{"formula": "cubic scandia", "sg": "Ia-3", "case": "boron replacing oxygen", "xc": "hybrid DFT (HSE06)", "remark": "this charge state isn't settled", "distance from the B atom to its nearest neighbour, Sc (charge -3) [Å]": 2.11, "displacement of the B atom from the lattice site (charge -3) [Å]": 0.31}